First-principles data

Crystal & Symmetry & Case & Functional & Remark & Result \\
\hline
PbGeCSi (11$\bar{2}$0) & R3m, No. 160 & 5.7 Å film & DFT (PBEsol) & - & density of electronic states g(E) within roughly 0.2 eV on either side of the Fermi level 0.547 states/eV per atom \\
Au3In & Pmmn & (100) surface, 9.4 Å film & DFT (PBEsol) & - & density of electronic states g(E) within roughly 0.2 eV on either side of the Fermi level 0.400 states/eV per atom \\
In2BiTe3 & P-3m1 & - & DFT (PBEsol) & doubtful & density of electronic states g(E) within roughly 0.2 eV on either side of the Fermi level 0.425 states/eV per atom \\
PdCoAs (001) & Pnma, No. 62 & 10.4 Å film & DFT (PBEsol) & doubtful & density of electronic states g(E) within roughly 0.2 eV on either side of the Fermi level 0.616 states/eV per atom \\
rock-salt LaSb & Fm-3m & (001) surface, 16.4 Å film & DFT (PBE) & doubtful & density of electronic states g(E) within roughly 0.2 eV on either side of the Fermi level 0.105 states/eV per atom \\
WTaN$_2$ (100) & Imm2, No. 44 & 7.3 Å film & DFT (r2SCAN) & - & density of electronic states g(E) within roughly 0.2 eV on either side of the Fermi level 0.395 states/eV per atom \\
C49-TiSi$_2$ (100) & - & 3.5 Å film & DFT (PBEsol) & - & density of electronic states g(E) within roughly 0.2 eV on either side of the Fermi level 1.228 states/eV per atom \\
TiSb$_2$ & - & (101) slab, about 11 Å thick, with Sn for the outermost Sb & DFT (PBEsol) & - & density of electronic states g(E) within roughly 0.2 eV on either side of the Fermi level 0.652 states/eV per atom \\
TiCoSi & P-62m & (10-10) surface, 5.2 Å film & DFT (PBEsol) & - & density of electronic states g(E) within roughly 0.2 eV on either side of the Fermi level 1.206 states/eV per atom \\
Th$_2$SiGe (010) & Pmc2$_1$, No. 26 & 17.6 Å film & DFT (PBEsol) & - & density of electronic states g(E) within roughly 0.2 eV on either side of the Fermi level 0.794 states/eV per atom \\
CrB-type VB (001) & - & 5.9 Å film & DFT (r2SCAN) & - & density of electronic states g(E) within roughly 0.2 eV on either side of the Fermi level 0.450 states/eV per atom \\
TiW & Cmmm & - & r2SCAN+SOC & - & density of electronic states g(E) within roughly 0.2 eV on either side of the Fermi level 1.248 states/eV per atom; mean carrier speed at the Fermi energy 4.126 10⁵ m/s \\